formula  symmetry  system  functional  result
PdTa<sub>2</sub>  #129  shear strain of +2.25% between the [001] and [100] directions  HSEsol+SOC  computed band gap 0.00 eV
Al<sub>2</sub>Mg<sub>6</sub>La  #123  -  PET-MAD-S 1.6 (machine-learned potential)  isotropic shear modulus μ (Hill approximation) 23.91 GPa; Young's modulus (Voigt–Reuss–Hill average) 61.64 GPa; elastic stiffness c11 66.60 GPa; elastic stiffness c12 43.09 GPa; elastic stiffness c13 38.08 GPa; elastic stiffness c33 66.78 GPa
AgTlGeBr6  P312  -  PBEsol  isotropic shear modulus μ (Hill approximation) 5.36 GPa; Young's modulus (Voigt–Reuss–Hill average) 14.58 GPa; elastic stiffness c11 32.04 GPa; elastic stiffness c12 21.39 GPa; elastic stiffness c13 12.07 GPa
AgBaO<sub>2</sub>  #65  -  r²SCAN  atomic volume 17.7 A^3/atom